Calculated properties

Pd<sub>4</sub>AuSn (C2/m, no. 12), (1 0 0)-oriented surface, film thickness 12.5 Å by LDA => calculated band gap 0.00 eV